* HZO (HfZrO4) [Pc], La replacing Hf, spin magnetic moments of 2 and 1 μB in charge states +1 and 0, respectively: r2SCAN + one-dimensional multiphonon theory with HSE06 coupling (remark: the same atoms are lower as another defect; the host also self-traps holes; from an extrapolated curve; such values missed their lab check badly, and real capture can be far faster) σp (direct multiphonon, 300 K, q = 0) 5.2e-17 cm²
* cubic carbon (C) [Fd-3m], defect pair of the H interstitial and an Al substitutional, spin magnetic moments of 1 and 0 μB in charge states -1 and -2, respectively: r2SCAN + one-dimensional multiphonon theory with HSE06 coupling (remark: the pair isn't bound at some charges; such values missed their lab check badly, and real capture can be far faster) direct multiphonon electron capture cross-section at 300 K, charge state -1 1.4e-19 cm²